Calculated properties

| Formula | System | Functional | Remark | EB(Hf 4f7/2) (adsorbate-free surface E_vac = 0, calibrated to one experimental line) [eV] |
|---|---|---|---|---|
| hydroxylated (-111) surface of monoclinic HfO2 with 2.3 terminal and 2.3 bridging OH groups per nm² | surface Hf atom (bonded to 6 O, and to O of the adsorbate; 2.0 Å below the adsorbate-free surface's top heavy atom) beside the adsorbed product of the step O-HfI3* + H2O → O-HfI2(OH)* + HI (earlier: HfI4 binds at O-H and loses I as HI), θ = 0.76 nm⁻² | r²SCAN ΔSCF on r²SCAN+rVV10 geometries | its lab check passed, but had no case like this; its calibration, in a metal, may not carry over; the product may have lower forms; less sure for a transition metal in a compound | 21.42 |